{"compound": "silver orthothiophosphate", "space_group": "P-43n, No. 218", "method": "r²SCAN + spin-orbit coupling", "remark": "The undoped crystal's own electrons and holes change the coefficient by 10 μV/K or more up to 10¹⁸ per cm³ at 900 K, and the second set's often at heavier doping and lower temperature too. Those values hang on the gap, and on giving electrons and holes the same relaxation time. r2SCAN usually makes a gap too narrow. HSE06 gives these bands a gap of 1.86 eV", "undoped conductivity σ divided by scattering time τ at 900 K [×10¹⁸ per Ω m s]": 0.0059}
{"compound": "yttrium aluminum nitride YAl7N8", "space_group": "Cm, No. 8", "system": "p-type carriers", "method": "r²SCAN + spin-orbit coupling", "remark": "The holes are so heavy that they may hop rather than move in bands, which the calculation assumes", "maximum PF/τ at 300 K [×10¹⁰ W/(m K² s)]": 9.6, "maximum PF/τ at 600 K [×10¹⁰ W/(m K² s)]": 11, "maximum PF/τ at 900 K [×10¹⁰ W/(m K² s)]": 12}
{"compound": "GeSi7", "space_group": "P-43m", "method": "r²SCAN", "temperature coefficient of the band gap at 300 K [meV/K]": -0.20, "ΔE_g(ZPR) [meV]": -47, "vibrational correction to the energy gap at 300 K including zero-point motion [meV]": -85, "ΔE_g (0 K → 300 K) [meV]": -38, "average electronic dielectric constant": 12.00}
{"compound": "CuYBaSeS2", "space_group": "Cmcm, No. 63", "system": "conduction electrons", "method": "HSE06 + spin-orbit coupling", "thermoelectric power at 900 K and a carrier density of 1e+18 cm⁻³ [μV K⁻¹]": -580, "thermoelectric power at 900 K and a carrier density of 1e+19 cm⁻³ [μV K⁻¹]": -383, "thermoelectric power at 900 K and a carrier density of 1e+20 cm⁻³ [μV K⁻¹]": -194, "thermoelectric power at 900 K and a carrier density of 1e+21 cm⁻³ [μV K⁻¹]": -59}
{"compound": "ordered Sn0.75Ge0.25Te", "space_group": "R3m, No. 160", "method": "r²SCAN+rVV10", "compressive thermal stress along a per unit temperature rise in a fixed cell at 300 K [MPa/K]": 2.1, "thermal pressure coefficient along the b axis at 300 K [MPa/K]": 2.1, "thermal pressure coefficient along the c axis at 300 K [MPa/K]": 1.1}
{"compound": "ScSbS3", "space_group": "P21/m", "system": "electrons", "method": "HSE06 + spin-orbit coupling", "thermoelectric power at 300 K and a carrier density of 1e+18 cm⁻³ [μV K⁻¹]": -507, "thermoelectric power at 300 K and a carrier density of 1e+19 cm⁻³ [μV K⁻¹]": -312, "thermoelectric power at 300 K and a carrier density of 1e+20 cm⁻³ [μV K⁻¹]": -135, "thermoelectric power at 300 K and a carrier density of 1e+21 cm⁻³ [μV K⁻¹]": -24}
{"compound": "bismuth cobalt iridium oxide BiCoIrO6", "space_group": "P4_2nm, No. 102", "method": "HSE", "high-frequency relative permittivity": 10.1, "refractive index n": 3.18, "n_max − n_min": 0.571, "R (below E_g)": 0.271, "electronic contribution to the polarizability [Å³ per formula unit]": 19.0}
{"compound": "KPrSiS4", "space_group": "P21", "system": "at 600 K", "method": "r²SCAN+rVV10", "κ_L along a [W m-1 K-1]": 0.61, "LTC along the b-axis [W m-1 K-1]": 0.67, "lattice thermal conductivity along [001] [W m-1 K-1]": 0.43}
{"compound": "yttrium zinc manganese oxide Y2ZnMnO6", "space_group": "P2_1/c, No. 14", "method": "r²SCAN+U", "rms vibrational amplitude of yttrium along a single axis at T = 298 K [Å]": 0.067, "rms vibrational amplitude of zinc along a single axis at T = 298 K [Å]": 0.072, "rms vibrational amplitude of manganese along a single axis at T = 298 K [Å]": 0.055, "rms vibrational amplitude of oxygen along a single axis at T = 298 K [Å]": 0.075}
{"compound": "CeB4O8H2Cl", "space_group": "Cc, No. 9", "method": "r²SCAN+U", "remark": "without LO-TO splitting", "maximum zone-center phonon frequency (no LO-TO splitting) [1/cm]": 3645}
{"compound": "barium neodymium platinum oxide BaNd2PtO5", "space_group": "P4/mbm, No. 127", "system": "at 300 K", "method": "r²SCAN", "phonon thermal conductivity in the a direction inside one 100 nm grain [W m-1 K-1]": 2.3, "intragranular κ_lat along the b axis (grain size 100 nm) [W m-1 K-1]": 2.3, "c-axis κ_ph within one 100 nm crystallite [W m-1 K-1]": 2.7}
{"compound": "chalcopyrite zinc silicon nitride", "method": "r²SCAN", "constant-volume specific heat (Cv, 298 K) [J/(g K)]": 0.514}